## HfS2, Zr substituting for Hf in a sheet, 1 in 16
HISS results
EA: 4.9 eV

## PbAgAsS3(001) (space group P2_1/c, #14), d_slab = 3.6 Å
HISS+SOC results
EA: 3.5 eV

## Na2TiTeO6 (space group R-3), (11-20) surface, 8.1 Å film
PBEsol results
EA: 4.9 eV

## SbAlTe3 (space group P21/m), (010) surface, 8.1 Å film
LDA results
EA: 4.3 eV

## RhKSe2(10-10) (space group P-3m1, #164), d_slab = 16.5 Å
PBEsol results
EA: 3.2 eV

## Sr3SSe2(010) (space group Immm, #71), d_slab = 12.3 Å
WC results
EA: 1.8 eV

## rutile (titanium(IV) oxide), (110) surface, d_slab = 9.8 Å
PBEsol results
EA: 6.0 eV
measured: TiO2 (rutile, P42/mnm): electron affinity = 3.9 eV (approximate)

## Ge3Si (space group I-42d), (110) surface, 7.9 Å film, hydrogen-capped
r2SCAN+D3(BJ) results
EA: 3.1 eV